DFT results

## 2H-AlN, manganese substituting for aluminum, charge -1, spin 5/2, about C3v symmetry, nucleus: Al with 4 N at 1.84 to 1.91 Å, 3.12 Å from the atom with the most spin, mean of 6 alike
PBEsol on HSE06 geometries results
remark: the isotropic part lacks core polarization
a_iso(²⁷Al): 3.78 MHz
b(²⁷Al) = (A_∥ − A_iso)/2: 0.58 MHz